Formula; Symmetry; Case; Functional; Surface energy σ [J/m²]
(1 1 0) tetragonal Pt₅NiCu₄ surface; #123; film 3.8 angstroms in thickness; EAM (force field); 2.57